| crystal | case | method | remark | result |
|---|---|---|---|---|
| an isolated pair of neutral Ir and Hg atoms | lowest electronic state found, relative to the separate atoms | scalar-relativistic PBE0 | not checked against measurements; lacks spin-orbit coupling, which matters here | interaction energy ΔE_int at 1.2 Å 143.2 eV; interaction energy ΔE_int at 1.3 Å 93.27 eV; interaction energy ΔE_int at 1.4 Å 60.89 eV; interaction energy ΔE_int at 1.5 Å 39.79 eV; interaction energy ΔE_int at 1.6 Å 25.87 eV; interaction energy ΔE_int at 1.8 Å 10.57 eV |
| single gas-phase pair of neutral K and V atoms | lowest electronic state found, relative to the separate atoms | scalar-relativistic CCSD(T) | not checked against measurements; less sure, as one determinant describes the pair poorly | interaction energy ΔE_int at 2 Å 1.857 eV; interaction energy ΔE_int at 2.2 Å 0.879 eV; interaction energy ΔE_int at 2.4 Å 0.202 eV; interaction energy ΔE_int at 2.6 Å -0.212 eV |
| single gas-phase pair of neutral Be and W atoms | lowest electronic state found, relative to the separate atoms | scalar-relativistic PBE0 | not checked against measurements | interaction energy ΔE_int at 0.15 Å 8736.9 eV; interaction energy ΔE_int at 0.2 Å 4814.7 eV; interaction energy ΔE_int at 0.25 Å 2922.0 eV; interaction energy ΔE_int at 0.3 Å 1906.4 eV; interaction energy ΔE_int at 0.35 Å 1299.6 eV; interaction energy ΔE_int at 0.4 Å 909.0 eV |
| an isolated pair of neutral Te and Bi atoms | lowest electronic state found, relative to the separate atoms | scalar-relativistic r2SCAN | not checked against measurements | interaction energy ΔE_int at 0.4 Å 9209.3 eV; interaction energy ΔE_int at 0.45 Å 6486.5 eV; interaction energy ΔE_int at 0.5 Å 4730.1 eV; interaction energy ΔE_int at 0.6 Å 2669.1 eV; interaction energy ΔE_int at 0.7 Å 1560.7 eV; interaction energy ΔE_int at 0.8 Å 957.6 eV |
| an isolated pair of neutral Cr and Lu atoms | lowest electronic state found, relative to the separate atoms | scalar-relativistic MP2 | not checked against measurements; less sure, as one determinant describes the pair poorly | interaction energy ΔE_int at 2 Å 0.623 eV |
| an isolated pair of neutral F and Ar atoms | lowest electronic state found, relative to the separate atoms | scalar-relativistic r2SCAN | not checked against measurements | interaction energy ΔE_int at 2.4 Å -0.094 eV |
| single gas-phase pair of neutral Zn and Sr atoms | lowest electronic state found, relative to the separate atoms | scalar-relativistic CCSD(T) | not checked against measurements; less sure, as one determinant describes the pair poorly | interaction energy ΔE_int at 1.3 Å 39.04 eV; interaction energy ΔE_int at 1.4 Å 27.34 eV; interaction energy ΔE_int at 1.5 Å 19.63 eV; interaction energy ΔE_int at 1.6 Å 14.50 eV |
| single gas-phase pair of neutral Mg and I atoms | lowest electronic state found, relative to the separate atoms | scalar-relativistic Hartree-Fock | not checked against measurements | interaction energy ΔE_int at 1.8 Å 4.971 eV; interaction energy ΔE_int at 2 Å 0.949 eV; interaction energy ΔE_int at 2.2 Å -0.980 eV; interaction energy ΔE_int at 2.4 Å -1.770 eV |